[PBEsol] K2LiYI6 (space group Fm-3m): average volume per atom = 40 Å^3/atom
[PET-OMAD-S (machine-learned potential)] In2Ga2AsP3 (space group P3m1): lowest optical-branch frequency at the BZ center (negative for an imaginary mode) = 38.56 cm-1
[HSE06] LaCuSb2 (space group P4/nmm): lowest optical-branch frequency at the BZ center (negative for an imaginary mode) = 45.21 cm-1
[r²SCAN] Hf3V3C5N (space group P4/mmm) (remark: doubtful): spin polarization P close to the Fermi level = 36.51 %
[LDA] YbNi2Si2 (space group I4/mmm) (remark: 4f levels left out): calculated bandgap = 0.0 eV
[r²SCAN] InGa3P4 (space group P-43m), on the lattice of InGa3As4 (remark: without LO-TO splitting): highest Γ-point phonon frequency = 325 cm-1
[r²SCAN+SOC] Cd3HgSTe3 (space group P3m1): formation energy from the elements = -0.5 eV atom⁻¹
[rev-vdW-DF2] ZrSnPtS6 (space group P3m1), +1.5% shear strain between [11-20] and [1-100]: calculated E_g^dir = 1.122 eV
[r²SCAN] K2HfNbO6 (space group Fm-3m): average volume per atom = 13 Å^3/atom
[MS-PBEl] Hf3ZrV2N6 (space group P-6m2): calculated bandgap = 0.0 eV
[r²SCAN] Zr3HfN2 (space group Amm2): density of states N(E) averaged over approximately E_F ± 0.2 eV = 0.425 states/eV per atom, isotropically averaged Drude plasma energy = 3.966 eV, ⟨ρλ⟩ (orientational average) = 15.37 10⁻¹⁶ Ω m²
[MS-B86bl] Sr4SbPBr2 (space group I-4m2): formation energy from the elements = -1.5 eV atom⁻¹